When Li2HgAl2S5 (space group Cm, No. 8) is calculated with r²SCAN, the compression modulus is 48 GPa.
We ran r²SCAN on RbAgZrTe2S (space group P21/m, No. 11) and found that its compression modulus is 29 GPa.
When Ca4Hf3TiO12 (space group R-3, No. 148) is calculated with r²SCAN, the compression modulus is 142 GPa.
We ran r2SCAN+U+rVV10 on Li3Ni3TaO7 (space group R3, No. 146) and found that its compression modulus is 150 GPa.